[LDA] Mg-substituted anatase TiO₂ with 1 Mg on the Ti sublattice and 1 vacancy on the O sublattice per 8 f.u., energetically most favorable arrangement found, no external stress, Cm space group, axes of the anatase parent cell with a ≤ b (remark: not checked against measurements; the anatase cell is probably only metastable; an anion lies between two sites, so this means little; includes local shifts around the defects): mean Ti polar displacement along the a axis = 0.000 Å, polar displacement parallel to b averaged over titanium sites = 0.004 Å, mean Ti polar displacement along the c axis = 0.005 Å
[PBEsol] Ruddlesden-Popper Sr5Ti4O13, (001) film at +0.5% biaxial strain, space group Cc, the ideal Ruddlesden-Popper cell's axes a ≤ b (remark: not checked against measurements; functionals disagree on whether it's polar): mean Ti polar displacement along the a axis = 0.038 Å, polar displacement parallel to b averaged over titanium sites = 0.038 Å, mean Ti polar displacement along the c axis = 0.000 Å
[PBEsol] perovskite compound SrTiO₃, (001) film clamped to the lattice of SrMoO3, space group Ima2, pseudocubic axes a ≤ b (remark: not checked against measurements; omits the quantum motion that keeps real SrTiO3 non-polar): mean Ti polar displacement along the a axis = 0.107 Å, polar displacement parallel to b averaged over titanium sites = 0.107 Å, mean Ti polar displacement along the c axis = 0.000 Å
[r²SCAN+rVV10] perovskite-type SrTiO₃/BaTiO₃ superlattice with (001) interfaces, 1 and 3 cation planes in turn, stress-free, space group Cm, pseudocubic axes a ≤ b (remark: not checked against measurements; omits the quantum motion that keeps real SrTiO3 non-polar): mean Ti polar displacement along the a axis = 0.090 Å, polar displacement parallel to b averaged over titanium sites = 0.090 Å, mean Ti polar displacement along the c axis = 0.100 Å